First-principles data

magnesium-doped Si3Ge (P-4m2) containing 7.5×10²⁰ cm⁻³ of substitutional Mg_Ge (6.25% of that sublattice), ordered alloy supercell, periodic charge-neutral doping, pristine r2SCAN lattice constants, SOC not included by TASK on r²SCAN geometries (remark: not checked against measurements; its carriers are neither clearly free nor bound; the valence band edge is ill-defined) → calculated average in-gap impurity band energy relative to the VBM 0.09 eV, calculated E_min − E_VBM for the impurity band in the gap -0.18 eV, calculated upper edge of the in-gap impurity band relative to the VBM 0.30 eV, fractional occupation of the impurity band in the band gap 26 %, Mg site-projected character of the impurity band (IB) within the bandgap 4 %, weight of the in-gap impurity band on the neighbors of Mg 28 %
2H-WS2:C (P63/mmc, [C] = 7.7×10²⁰ cm⁻³, 2.08% of S sites), periodically doped bulk layered solid, neutral dopants, cell held at the pristine r2SCAN+rVV10 size and shape, no spin-orbit interaction by TASK on r²SCAN+rVV10 geometries (remark: not checked against measurements; the valence band edge is ill-defined) → calculated average in-gap impurity band energy relative to the VBM 0.44 eV, calculated E_min − E_VBM for the impurity band in the gap 0.39 eV, calculated upper edge of the in-gap impurity band relative to the VBM 0.54 eV, fractional occupation of the impurity band in the band gap 0.0 %, C site-projected character of the impurity band (IB) within the bandgap 20 %, weight of the in-gap impurity band on the neighbors of C 12 %
2H-MoSe2 (P63/mmc) with Os on 4.17% of the Mo sites (6.7×10²⁰ cm⁻³), bulk layered crystal, periodic array of neutral dopants, at the undoped r2SCAN+rVV10 lattice, site symmetry mm2, no spin-orbit coupling by r²SCAN on r²SCAN+rVV10 geometries (remark: not checked against measurements; another form is close in energy, and other methods may prefer it) → calculated average in-gap impurity band energy relative to the VBM 0.46 eV, calculated E_min − E_VBM for the impurity band in the gap 0.33 eV, calculated upper edge of the in-gap impurity band relative to the VBM 0.53 eV, fractional occupation of the impurity band in the band gap 100 %, Os site-projected character of the impurity band (IB) within the bandgap 23 %, weight of the in-gap impurity band on the neighbors of Os 10 %
cadmium-doped SiGe (F-43m) with a dopant concentration of 3.7×10²⁰ atoms/cm³ (1.56% of the germanium replaced), ordered alloy supercell, periodic charge-neutral doping, pristine r2SCAN lattice constants, SOC not included by DFT (r2SCAN) (remark: not checked against measurements; its carriers are neither clearly free nor bound; the valence band edge is ill-defined) → calculated average in-gap impurity band energy relative to the VBM 0.11 eV, calculated E_min − E_VBM for the impurity band in the gap 0.02 eV, calculated upper edge of the in-gap impurity band relative to the VBM 0.27 eV, fractional occupation of the impurity band in the band gap 31 %, Cd site-projected character of the impurity band (IB) within the bandgap 12 %, weight of the in-gap impurity band on the neighbors of Cd 20 %
2H-MoSe2:Ti (P63/mmc, [Ti] = 6.7×10²⁰ cm⁻³, 4.17% of Mo sites), periodically doped bulk layered solid, neutral dopants, cell held at the pristine r2SCAN+rVV10 size and shape, no spin-orbit interaction by HSE06 on r²SCAN+rVV10 geometries (remark: not checked against measurements; its carriers are neither clearly free nor bound; the valence band edge is ill-defined) → calculated average in-gap impurity band energy relative to the VBM 0.14 eV, calculated E_min − E_VBM for the impurity band in the gap 0.10 eV, calculated upper edge of the in-gap impurity band relative to the VBM 0.25 eV, fractional occupation of the impurity band in the band gap 3 %, Ti site-projected character of the impurity band (IB) within the bandgap 12 %, weight of the in-gap impurity band on the neighbors of Ti 10 %